First-principles data

[r2SCAN+rVV10] tetragonal TiH2(101)/trigonal SnSe2(0001) (remark: this method failed a lab check: work of separation): work of separation = 1.30 J/m²
[r2SCAN+rVV10] TiO2(112) [I41/amd]/cubic HoN(100): work of separation = 0.74 J/m², shortest distance across = 2.37 Å, interface dipole = 1.50 eV
[r2SCAN+rVV10] tetragonal MgGeP2(110)/tetragonal AgGaSe2(110), coincidence cell 2: work of separation = 0.88 J/m², shortest distance across = 2.28 Å, interface dipole = -0.10 eV
[r2SCAN+rVV10] tetragonal FePt(101)/orthorhombic FeSe2(010) (remark: this method failed a lab check: work of separation): work of separation = 2.24 J/m²
[r2SCAN+rVV10] TiSi2(001) [Fddd]/hexagonal Ba4Ta2O9(0001) (remark: this method failed a lab check: work of separation): work of separation = 0.24 J/m²
[r2SCAN+rVV10] trigonal Sm2O2S(0001)/cubic SiC2N4(110): work of separation = 0.72 J/m², shortest distance across = 1.63 Å, interface dipole = -1.43 eV
[r2SCAN+rVV10] rhombohedral CaPtF6(01-12)/orthorhombic DyCl3(021): work of separation = 0.29 J/m², shortest distance across = 2.24 Å, interface dipole = -0.81 eV
[r2SCAN+rVV10] orthorhombic MgTi2O5(001)/cubic BN(110): work of separation = 2.02 J/m², shortest distance across = 1.48 Å, interface dipole = -1.85 eV
[r2SCAN+rVV10] rhombohedral NiS(11-20)/orthorhombic Cu3Sn(001): work of separation = 1.42 J/m², shortest distance across = 2.22 Å, contact potential = 1.19 eV
[r2SCAN+rVV10] orthorhombic TlAgTe(101)/cubic PbSe(100): work of separation = 0.44 J/m², shortest distance across = 3.14 Å, interface dipole = -0.09 eV
[r2SCAN+rVV10] cubic Pt(100)/orthorhombic PdS2(001) (remark: this method failed a lab check: work of separation): work of separation = 1.93 J/m²
[r2SCAN+rVV10] Mo2N(001)/Cu(001) interface: work of separation = 3.00 J/m², work of adhesion (at most twice the metal's surface energy) = 3.00 J/m², contact angle = 61 degrees, spacing = 2.04 Å
[r2SCAN+rVV10] tetragonal zirconia-type ZrO2(101)/Rh(111) interface (remark: this method failed a lab check: a work of adhesion's change between two substrates): work of separation = 1.56 J/m², work of adhesion (at most twice the metal's surface energy) = 1.56 J/m², contact angle = 115 degrees
[r2SCAN+rVV10] trigonal HfS2(0001)/rhombohedral KPrO2(0001): work of separation = 0.42 J/m², shortest distance across = 3.32 Å, interface dipole = 3.33 eV
[r2SCAN+rVV10] Mo-terminated MoC(0001)/CuAu(101) interface: work of separation = 3.76 J/m², work of adhesion (at most twice the metal's surface energy) = 2.81 J/m², contact angle = 0 degrees, spacing = 2.25 Å
[r2SCAN+rVV10] cubic TaC(100)/orthorhombic Ag2SiO3(001) (remark: this method failed a lab check: work of separation): work of separation = 1.99 J/m²
[r2SCAN+rVV10] cubic NiSi2(111)/rhombohedral Bi2Te3(0001) (remark: this method failed a lab check: work of separation): work of separation = 0.43 J/m²
[r2SCAN+rVV10] hexagonal CdS(10-10)/TiO2(110) [P42/mnm]: work of separation = 0.91 J/m², shortest distance across = 2.23 Å, interface dipole = 0.08 eV
[r2SCAN+rVV10] cubic BaS(100)/triclinic HfZrO4(001) [baddeleyite (001)]: work of separation = 0.80 J/m², shortest distance across = 2.49 Å, interface dipole = -1.50 eV
[r2SCAN+rVV10] Cm ScAl3N4(010) [wurtzite (11-20)] on R-3 CaPdF6(01-12): work of separation = 3.58 J/m², shortest distance across = 1.73 Å, interface dipole = -1.78 eV
[r2SCAN+rVV10] orthorhombic Na2S5(011)/cubic ZnS(110): work of separation = 0.20 J/m², shortest distance across = 2.54 Å, interface dipole = -0.50 eV
[r2SCAN+rVV10] cubic LaBi(100)/tetragonal InGaP2(112) [zincblende (110)] (remark: this method failed a lab check: work of separation): work of separation = 0.75 J/m²
[r2SCAN+rVV10] orthorhombic Si2CN4(100)/trigonal BaMg2Bi2(0001): work of separation = 1.03 J/m², shortest distance across = 1.99 Å, interface dipole = 1.19 eV
[r2SCAN+rVV10] tetragonal In(101)/rhombohedral Bi2Te3(0001) (remark: this method failed a lab check: work of separation): work of separation = 0.43 J/m²
[r2SCAN+rVV10] rhombohedral NaYS2(0001)/orthorhombic PtF4(110): work of separation = 1.01 J/m², shortest distance across = 2.23 Å, interface dipole = -5.31 eV
[r2SCAN+rVV10] YOF(0001)/Nb(110) interface (remark: this method failed a lab check: a work of adhesion's change between two substrates): work of separation = 0.64 J/m², work of adhesion (at most twice the metal's surface energy) = 0.64 J/m², contact angle = 138 degrees
[r2SCAN+rVV10] cubic NbN(100)/tetragonal Zn3P2(001) (remark: this method failed a lab check: work of separation): work of separation = 0.88 J/m²
[r2SCAN+rVV10] cubic Ac(100)/cubic Ir2P(100): work of separation = 4.18 J/m², shortest distance across = 2.91 Å, contact potential = -2.41 eV
[r2SCAN+rVV10] monoclinic ScAl3N4(010) [wurtzite (11-20)]/orthorhombic Ca3Ti2O7(110): work of separation = 2.49 J/m², shortest distance across = 1.77 Å, interface dipole = 0.62 eV
[r2SCAN+rVV10] tetragonal Ta2Si(101)/orthorhombic NiFe2O4(100) [spinel (110)] (remark: this method failed a lab check: work of separation): work of separation = 3.16 J/m²
[r2SCAN+rVV10] Ti-terminated Ti5Si3(0001)/RuAl(110) interface (remark: this method failed its lab check): work of separation = 3.75 J/m², work of adhesion (at most twice the metal's surface energy) = 3.75 J/m², contact angle = 67 degrees
[r2SCAN+rVV10] hexagonal Ti2AlN(0001)/cubic MgSc2S4(100) (remark: this method failed a lab check: work of separation): work of separation = 2.41 J/m²